* In2PbI6 (space group R3): PET-MAD-S 1.6 (machine-learned potential) bulk modulus 10 GPa
* NaSeO4 (space group P-1): HISS bulk modulus 30 GPa
* HfSn2S3Se3 (space group P3m1): PET-OMAD-S+D3(BJ) (machine-learned potential) bulk modulus 45 GPa
* Mg2Cu6B (space group Fm-3m): HSE bulk modulus 103 GPa
* Ca2CdSbBi (space group Cmc2_1): PET-OMAD-S+D3(BJ) (machine-learned potential) bulk modulus 41 GPa
* Mo3Pd (space group Pm-3n): PET-OMat-S (machine-learned potential) bulk modulus 232 GPa
* B5Al3P5As3 (space group P3m1): PET-OMAD-S (machine-learned potential) bulk modulus 109 GPa
* AgCu2Sn4 (space group R-3m): GGA-PBEsol bulk modulus 79 GPa
* VPd2Cu (space group P4/mmm): PET-OMAD-S (machine-learned potential) bulk modulus 189 GPa
* CdZnHg2SeTe3 (space group Cm): Stillinger-Weber (force field) bulk modulus 47 GPa
* AuSnSb (space group P3m1): HSE bulk modulus 52 GPa
* NiHfN2 (space group I4_1/amd): GGA-PBEsol (remark: not the ground state; doubtful) bulk modulus 265 GPa